DFT results

Crystal  Space group  Theory  Result
WPdGe  P4/nmm  r2SCAN meta-GGA  density of states within about 0.2 eV of the Fermi level 0.587 states/eV per atom
MnTiS2Br2  Pmm2  DFT-LDA  formation energy -1.26 eV/atom